Computed values

formula  space group  system  functional  result  measured
tetragonal Ba2NaAuO4  P4/mmm, #123  -  SevenNet-l3i5 (machine-learned potential)  V/N 17.6 Å³ per atom  -
tetragonal AlB4N5  I-4m2, #119  under an applied pressure of 10 GPa  r²SCAN+D3(BJ)-ATM  V/N 6.5 Å³ per atom  -
double perovskite LiLa2NbO6  -  under biaxial strain of -1% in the (001) plane  r2SCAN meta-GGA  low-frequency dielectric constant 32.2  -
cubic MgSnO3  Pm-3m, #221  -  TASK  calculated VBM–CBM gap 3.54 eV  MgSnO3 (phase not stated): optical gap = 3.38 eV (film, direct allowed, spray-deposited from 1:1 Mg:Sn solution, annealed at 500 C, Tauc plot)